InGa2Al2P5 (R3m) / GGA-PBEsol / elastic constant C13: 42.87 GPa / elastic constant C33: 162.2 GPa / elastic constant C44: 39.11 GPa / ν_VRH: 0.268 / empirically predicted hardness HV: 6.728 GPa / isotropic aggregate VP: 6.231 km s⁻¹
MgZnZr2Rh2 (Imma) / DFT-LDA / average volume per atom: 16.2 Å3/atom
monoclinic AgGaO₅S (C2/c), lattice parameters set to AgInSO₅ values / HSE / calculated bandgap energy: 3.05 eV
orthorhombic Ge₃SiW₂ (Amm2) / PET-MAD-S 1.6 (machine-learned potential) / average volume per atom: 14.6 Å3/atom
tetragonal Ag₂GeHgTe₄ (I-42m), +1.5% isotropic strain within the (100) plane / PET-OMat-S+D3(BJ) (machine-learned potential) / strain-induced change in total energy: 1.479 meV atom⁻¹ / average in-plane stress (tensile positive): 0.491 GPa
rhombohedral potassium iridium sulfide KIrS₂ (R-3m) / r²SCAN+D3(BJ)-ATM / average volume per atom: 19.7 Å3/atom
Sr2AgAuCo2Si4 (C222) / SevenNet-l3i5 (machine-learned potential) / heat of formation: -0.32 eV atom⁻¹
ThCdNAs (R-3m) / HSE / calculated direct gap Eg,dir: 1.222 eV